At the r²SCAN level, h-ZrRuP (space group P-62m) shows a formation energy of -1.20 eV atom⁻¹.